First-principles data

| compound | symmetry | system | measured | functional | result |
|---|---|---|---|---|---|
| Ge2Si3C3 | P3m1 | +4.5% shear strain between [11-20] and [1-100] | - | PET-OMAD-S (machine-learned potential) | lowest zone-center optical phonon frequency (negative if imaginary) 95.09 cm-1 |
| scheelite-type CaMoO4 | I41/a | -1% uniaxial strain along [001] | unstrained CaMoO4 (powellite, I41/a): size of the birefringence = 0.011 (at 589 nm); unstrained CaMoO4 (powellite, tetragonal, I41/a): refractive index = 1.974 (at 589 nm) | r2SCAN | lowest zone-center optical phonon frequency (negative if imaginary) 116.2 cm-1; average ε_∞ 3.765; directionally averaged long-wavelength refractive index 1.940; birefringence Δn (n_e − n_o) 0.002 |
| trigonal Hg₂ZnSSe₂ | P3m1, trigonal | - | - | PET-MAD-S 1.6 (machine-learned potential) | lowest zone-center optical phonon frequency (negative if imaginary) 17.78 cm-1 |
| heazlewoodite (Ni₃S₂) | - | - | - | PBEsol | lowest zone-center optical phonon frequency (negative if imaginary) 195.6 cm-1 |
| cubic ScPdPtSn | F4̄3m, cubic | - | - | PET-MAD-S 1.6 (machine-learned potential) | lowest zone-center optical phonon frequency (negative if imaginary) 24.70 cm-1 |
| monoclinic Sr₂GeO₄ | P2₁/m, monoclinic | P = 4 GPa | - | r²SCAN+D3(BJ)-ATM | lowest zone-center optical phonon frequency (negative if imaginary) 27.38 cm-1; average ε_∞ 3.174; directionally averaged long-wavelength refractive index 1.782 |
| tetragonal ZrSnO₄ | I4̄m2, tetragonal | under biaxial strain of +2.4% in the (001) plane, other dimensions fixed | - | PET-OMat-S (machine-learned potential) | lowest zone-center optical phonon frequency (negative if imaginary) 127.2 cm-1 |
| cubic WCo₂ | Fd3̄m, cubic | lattice fixed to that of TaCo₂ | - | HSE06 | lowest zone-center optical phonon frequency (negative if imaginary) 38.94 cm-1 |